DFT results

At the LAK level, cubic WN (Pm-3m) (biaxially strained by -1% in the (001) plane) shows a density of states within about 0.2 eV of the Fermi level of 0.234 states/eV per atom, an energy relative to the unstrained cell of 7.024 meV/atom and a mean in-plane stress, positive in tension of -9.171 GPa.
At the OFR2 level, NbRh2Al (P4/mmm) shows a density of states within about 0.2 eV of the Fermi level of 0.528 states/eV per atom and a mean Fermi velocity of 5.799 10⁵ m/s.
According to HSE06, NbCo4Ag (F-43m) has a density of states within about 0.2 eV of the Fermi level of 0.599 states/eV per atom, a spin polarisation near the Fermi level of -49.99 % and a largest spin moment on one atom of 2.033 μB.
According to PBEsol, orthorhombic Hf₂TaNbGe₂ (Immm) has a density of states within about 0.2 eV of the Fermi level of 0.451 states/eV per atom, a shear modulus (Hill average) of 66.62 GPa, a Young's modulus (Hill average) of 176.0 GPa, a Poisson's ratio (Hill average) of 0.321, a longitudinal speed of sound in a polycrystal of 4.581 km/s and a transverse speed of sound in a polycrystal of 2.353 km/s.
According to optB88-vdW, tetragonal Ga₃In₂Bi₅ (I-4m2) (biaxially strained by +1.6% in the (100) plane) has a density of states within about 0.2 eV of the Fermi level of 0.153 states/eV per atom.
According to LDA, tetragonal Hf₂PdCu₃ (P4mm) has a density of states within about 0.2 eV of the Fermi level of 0.456 states/eV per atom.
At the r2SCAN level, monoclinic Ru₃Al₅ (P2/m) shows a density of states within about 0.2 eV of the Fermi level of 0.453 states/eV per atom.
According to HSE12s+SOC, trigonal W₃MoC₂Si₂ (P3m1) has a density of states within about 0.2 eV of the Fermi level of 0.429 states/eV per atom.
At the MS0 level, tetragonal VRuPt₂ (P4/mmm) shows a density of states within about 0.2 eV of the Fermi level of 0.579 states/eV per atom, a mean Fermi velocity of 5.391 10⁵ m/s, a spin polarisation near the Fermi level of 28.75 % and a largest spin moment on one atom of 1.140 μB.
According to SCAN, rhombohedral Ga₃AlN₃Sb (R3m) has a density of states within about 0.2 eV of the Fermi level of 0.270 states/eV per atom.
According to HSE06, orthorhombic SnP₃ (Pmm2) (same cell size and shape as SnAs₃) has a density of states within about 0.2 eV of the Fermi level of 0.292 states/eV per atom.
According to r2SCAN, cubic MgHf₃N₄ (Pm-3m) (+2.4% [001]/[110] shear strain) has a density of states within about 0.2 eV of the Fermi level of 0.143 states/eV per atom, an energy relative to the unstrained cell of 3.550 meV/atom and a shear stress of 4.241 GPa.
According to PBEsol+SOC, tetragonal LaPt₅Al₂ (I4/mmm) has a density of states within about 0.2 eV of the Fermi level of 0.298 states/eV per atom.
According to HSE06, Ti4V2CN (P-3m1) has a density of states within about 0.2 eV of the Fermi level of 0.725 states/eV per atom.
At the AM05 level, Ti2VCN2 (Imm2) shows a density of states within about 0.2 eV of the Fermi level of 0.467 states/eV per atom.
At the optB86b-vdW level, L12 Pt₃Al shows a density of states within about 0.2 eV of the Fermi level of 0.688 states/eV per atom and a mean Fermi velocity of 3.818 10⁵ m/s.